Computed values

1. LaZn2GaAl in Imm2: v2-sregTM electronic density of states near the Fermi level (within about 0.2 eV) 0.293 states/eV per atom
2. C5H10N2O6 in P2_1, monoclinic, external pressure of 6 GPa: rVV10 (remark: doubtful: the cell isn't fully relaxed) min. optical phonon freq. at Γ (imag. as negative) 78.04 1/cm
3. Lu2ZnSi in P4/mmm, tetragonal: r²SCAN (remark: without LO-TO splitting) highest Γ-point phonon frequency 237 1/cm
4. MnIrO4 in P2/m, monoclinic, (100) plane strained biaxially by -2%: r2SCAN+SOC (remark: doubtful) electronic density of states near the Fermi level (within about 0.2 eV) 0.291 states/eV per atom, largest local spin magnetic moment μ_spin 2.942 μB, largest magnitude of the atomic orbital moment μL 0.272 μB
5. SiO2 in P6222, +1.6% uniaxial strain along [0001]: GLLB-SC (remark: doubtful) directional harmonic mean hole mass ⟨1/mh*⟩⁻¹ 2.952 m_0
6. Ti2PdNiSi4 in Pm, on the lattice of Hf2PdNiSi4: r²SCAN calculated band gap 0.0 eV
7. TaPt2Al5 in I4/mmm, tetragonal, cell parameters taken from TaNi2Al5: PBEsol bulk elastic modulus 236 GPa
8. Ta3Al in P4/mmm: r²SCAN cell volume per atom 17 Å3/atom
9. beta-SnS in Cmcm: r2SCAN+rVV10 ρ_calc 5.247 g/cm3, average nearest-neighbor distance ⟨dNN⟩ 2.574 angstrom, lattice parameter a 4.062 angstrom, lattice parameter b 11.56 angstrom, lattice constant c 4.063 angstrom, mean bond length between the Sn site and its 5 nearest neighbours 2.827 angstrom; vs expt.: SnS (herzenbergite, Pnma): density 5.22 g/cm³
10. MnIrPt6 in I4/mmm, tetragonal, (001) plane strained biaxially by +2.4%: MS0 electronic density of states near the Fermi level (within about 0.4 eV) 1.025 states/eV per atom, largest local spin magnetic moment μ_spin 4.183 μB
11. CaRuPb2O6 in R-3, rhombohedral, ordered R-3 structure with 50% unlike-atom pairs: MACE-MPA-0 (machine-learned potential) ΔEf -1.5 eV atom⁻¹
12. Ti5ZnSn2 in I4/mmm, tetragonal: LDA electronic density of states near the Fermi level (within about 0.2 eV) 1.076 states/eV per atom
13. B2AsSb in R3m, rhombohedral: PBEsol single-crystal elastic constant C13 39.45 GPa, single-crystal elastic constant C33 288.0 GPa, single-crystal elastic constant C44 91.77 GPa, Poisson's ratio (Voigt–Reuss–Hill average) 0.169, HV (empirical estimate) 15.27 GPa, longitudinal wave speed cL in a polycrystal 6.628 km/s
14. Mg2Sc2S3Te2 in P-3m1, trigonal: rSCAN (remark: doubtful: it includes the strain energy of another functional's geometry) ΔEf -1.4 eV atom⁻¹
15. C20H10N4S2 in P-1, triclinic: PET-OMat-S+D3(BJ) (machine-learned potential) cell volume per atom 11 Å3/atom
16. Fe5Mn3 in I4/mmm, tetragonal: PBEsol+SOC magnetization M 1.8 μ_B/atom